{"formula": "B2 ZnYb", "case": "Li_Zn center, 1 of 16 replaced", "xc": "HSE12s", "remark": "doubtful", "DOS within ~0.4 eV of EF [states/eV per atom]": 0.507}